Calculated properties

PET-OMat-S (machine-learned potential) predicts that BaCaMo4O8 (space group Amm2) (+3.6% uniaxial strain along [001]) (remark: doubtful: it relaxed to a cell whose proportions differ from the given one's by over 8%; without LO-TO splitting) has an ω_max(Γ) of 579 cm⁻¹.
SOGGA predicts that stannite-type Cu2HgSnTe4 (remark: without LO-TO splitting) has an ω_max(Γ) of 188 cm⁻¹.
HSE06 gives ordered Hg0.25Mg0.75Te (space group Amm2) (remark: without LO-TO splitting) an ω_max(Γ) of 278 cm⁻¹.
r2SCAN gives Cu2C (space group Fm-3m) (remark: without LO-TO splitting) an ω_max(Γ) of 345 cm⁻¹.
HSE06 gives AlY2Sc (space group P4/mmm) (remark: without LO-TO splitting) an ω_max(Γ) of 232 cm⁻¹.
r2SCAN predicts that LaCoH6 (space group R-3m) (remark: without LO-TO splitting) has an ω_max(Γ) of 1976 cm⁻¹.
EAM (force field) gives ZrTa2Al4 (space group I4/mmm) (remark: without LO-TO splitting) an ω_max(Γ) of 322 cm⁻¹.
SevenNet-l3i5 (machine-learned potential) gives TiAl2 (space group P6/mmm) (remark: without LO-TO splitting) an ω_max(Γ) of 409 cm⁻¹.
PBEsol gives IrSnTe (space group P21/c) (-3% biaxial strain in the (001) plane) (remark: without LO-TO splitting) an ω_max(Γ) of 241 cm⁻¹.
LDA gives In2SnS (space group I-42d) (+1.5% biaxial strain in the (001) plane) (remark: without LO-TO splitting) an ω_max(Γ) of 233 cm⁻¹.
vdW-DF-cx predicts that BBr3 (space group P63/m) (at 4 GPa) (remark: without LO-TO splitting) has an ω_max(Γ) of 803 cm⁻¹.
PET-OMAD-S+D3(BJ) (machine-learned potential) gives In2Ga4AlN7 (space group Imm2) (remark: without LO-TO splitting) an ω_max(Γ) of 721 cm⁻¹.